{"formula": "KNa2IrCl6", "sg": "R3", "xc": "r²SCAN+rVV10", "principal component of the electric field gradient at the iridium site [×10²¹ V/m²]": 0.45, "η_Q(Ir)": 0.00}
{"formula": "rhombohedral GaCdSbS", "sg": "R3m", "xc": "r²SCAN+rVV10", "u_rms of Cd along c at 298 K [Å]": 0.122, "rms vibrational amplitude of cadmium in a direction perpendicular to c at 298 K [Å]": 0.133, "u_rms of Ga along c at 298 K [Å]": 0.118, "rms vibrational amplitude of gallium in a direction perpendicular to c at 298 K [Å]": 0.113, "u_rms of Sb along c at 298 K [Å]": 0.108, "rms vibrational amplitude of antimony in a direction perpendicular to c at 298 K [Å]": 0.109}
{"formula": "monoclinic MgCu2SiSeS3", "sg": "Cm", "case": "p-type conduction", "xc": "HSE06 + spin-orbit coupling", "Seebeck coefficient (1e+18 cm⁻³ doping, 900 K) [μV/K]": 788, "Seebeck coefficient (1e+19 cm⁻³ doping, 900 K) [μV/K]": 590, "Seebeck coefficient (1e+20 cm⁻³ doping, 900 K) [μV/K]": 394, "Seebeck coefficient (1e+21 cm⁻³ doping, 900 K) [μV/K]": 210}
{"formula": "orthorhombic Ga4Fe3Zr2", "sg": "Fmmm", "xc": "r²SCAN + spin-orbit coupling", "magnetic anisotropy constant K [MJ/m³]": 0.18, "magnetic anisotropy energy (MAE) [meV per magnetic atom]": 0.051, "μ₀H_a [T]": 1.0, "magnetic hardness parameter √(K/(μ₀M_s²))": 1.08, "theoretical maximum energy product [kJ/m³]": 38}
{"formula": "rhombohedral Zn3MnZr2", "sg": "R-3m", "xc": "r²SCAN + spin-orbit coupling", "magnetic anisotropy constant K [MJ/m³]": 0.26, "magnetic anisotropy energy (MAE) [meV per magnetic atom]": 0.16}
{"formula": "monoclinic Bi3SeS3", "sg": "P21/m", "case": "negative charge carriers (e⁻)", "xc": "r²SCAN + spin-orbit coupling", "remark": "The undoped crystal's own electrons and holes change the coefficient by 10 μV/K or more up to 10²¹ per cm³ at 300 K, up to 10²¹ at 600 K and up to 10²¹ at 900 K, and the second set's often at heavier doping and lower temperature too. Those values, of which some even have their sign reversed, hang on the overlap, and on giving electrons and holes the same relaxation time. r2SCAN can close a real gap. HSE06 gives these bands no gap", "Seebeck coefficient (1e+18 cm⁻³ doping, 300 K) [μV/K]": -2, "Seebeck coefficient (1e+21 cm⁻³ doping, 300 K) [μV/K]": 2}
{"formula": "cubic C", "sg": "Fd-3m", "case": "complex formed by P at a substitutional site and As at a substitutional site", "xc": "HSE06", "remark": "As_C–P_C(0) is lower with its parts further apart; As_C–P_C(-1) is lower with its parts further apart", "E(0/−) - E_VBM [eV]": 5.25, "E_CBM - E(0/−) [eV]": 0.05}
{"formula": "monoclinic NbLuO4", "sg": "C2/m", "case": "p-type conduction", "xc": "HSE06 + spin-orbit coupling", "remark": "The holes are so heavy that they may hop rather than move in bands, which the calculation assumes", "(PF/τ)_max (300 K) [×10¹⁰ W/(m K² s)]": 16, "(PF/τ)_max (600 K) [×10¹⁰ W/(m K² s)]": 24, "(PF/τ)_max (900 K) [×10¹⁰ W/(m K² s)]": 28}
{"formula": "rhombohedral PdMnF6", "sg": "R-3", "xc": "r²SCAN+U", "hull distance [meV atom⁻¹]": 0.0, "mass density [g/cm³]": 4.62}
{"formula": "hexagonal Au2Pd3Mg", "sg": "P-62m", "xc": "r²SCAN", "η_Q(Pd)": 0.12}
{"formula": "Cr2S3", "sg": "P-1", "experiment": "Cr2S3 (phase not stated): Néel temperature 120 K", "xc": "r²SCAN", "Néel temperature [K]": 126, "MFA critical temperature T_c [K]": 231, "bandwidth of the spin-wave dispersion [meV]": 63, "maximum spin wave speed c_max [km/s]": 9.1, "magnon velocity (minimum) [km/s]": 5.6}
{"formula": "orthorhombic CrVC", "sg": "Fdd2", "xc": "r²SCAN + spin-orbit coupling", "μ_orb of Cr (spins ∥ b) [μB]": -0.005, "Cr orbital moment for magnetization along the c axis [μB]": -0.004}